Simulation summary

| Compound | Symmetry | Method | Result |
|---|---|---|---|
| TiAgAl2 | P4/mmm | r²SCAN | mean Bader charge (Ti) 1.07 e; mean Bader charge (Ag) -1.44 e; mean Bader charge (Al) 0.18 e |
| Sc6C2AsS3 | C2/m | r²SCAN | mean Bader charge (Sc) 1.73 e; mean Bader charge (C) -2.21 e; mean Bader charge (As) -1.67 e; mean Bader charge (S) -1.44 e |
| C2HCl5 | P21/c | r2SCAN+rVV10 | mean Bader charge (C) 0.34 e; mean Bader charge (H) 0.16 e; mean Bader charge (Cl) -0.17 e |
| lithium tartrate | Cc | r2SCAN+rVV10 | mean Bader charge (Li) 0.91 e; mean Bader charge (H) 0.36 e; mean Bader charge (C) 1.13 e; mean Bader charge (O) -1.30 e |